DFT results

Q: What does r²SCAN give for BiNb2O6 (C2/c, no. 15)?
A: The enthalpy of formation is -2.45 eV atom⁻¹.

Q: What does r²SCAN give for Ni6Cu3Ga2Si (I4/mmm, no. 139)?
A: The atomic volume is 11.1 Å3/atom.